## Zn3IrSr2 (space group No. 69)
r2SCAN results
unscreened plasma energy of free electrons: 3.95 eV
least unscreened plasma energy over polarisations: 2.41 eV
lowest plasmon: 10.05 eV
plasmonic quality −ε1/ε2 at 633 nm: 0.21
sunlight absorbed by an opaque piece: 39 %
daylight through a 10 nm film: 35 %